First-principles data

Formula, Case, Functional, Remark, Stable defect charge state q from VBM to CBM of Si [e]
extra potassium atom in an interstitial position near the (001) Si/SiO2 boundary (atomistic model 2), "0.4 Å into the amorphous SiO2 from interface 1, bonded to 6 O at charge +1", r²SCAN, one site in one model; shallow levels aren't counted, 1